First-principles data

| crystal | symmetry | functional | remark | formation enthalpy [eV atom⁻¹] | observed |
|---|---|---|---|---|---|
| Pt2BaAs2 | I4/mmm, tetragonal | vdW-DF3-opt2 | doubtful: it includes the strain energy of another functional's geometry | -0.76 | - |
| Bi2LuYO8 | C2, monoclinic | LDA | doubtful: it includes the strain energy of another functional's geometry | -2.37 | - |
| Zn4TiZr5 | P4/mmm, tetragonal | optB88-vdW | doubtful: it includes the strain energy of another functional's geometry | -0.22 | - |
| Ti4SiC2S | P-6m2, hexagonal | r2SCAN+D3(BJ)-ATM | - | -1.20 | - |
| Ga2AlInP3Sb | Pm, monoclinic | PET-OMAD-S (machine-learned potential) | - | -0.25 | - |
| Pd5Te | Cmmm | HSE06 | doubtful: it includes the strain energy of another functional's geometry | -0.31 | - |
| GaTaO4 | Pbcn | MACE-MPA-0 (machine-learned potential) | - | -2.58 | - |
| Au3Cu | P6_3/mmc, hexagonal | PET-MAD-S 1.6 (machine-learned potential) | - | 0.00 | Au3Cu (phase not stated): formation enthalpy = -16.1 kJ/mol (298 K) |
| AlRu4Ta3 | R-3m, rhombohedral | HSE06 | doubtful: it includes the strain energy of another functional's geometry | -0.71 | - |
| SrPd2Ga3 | P6/mmm | GAM | - | -0.56 | - |
| Rb4CsF5 | C2/m, monoclinic | r2SCAN | - | -2.87 | - |
| SnPt2U | P6_3/mmc, hexagonal | LDA | doubtful: it includes the strain energy of another functional's geometry | -0.42 | - |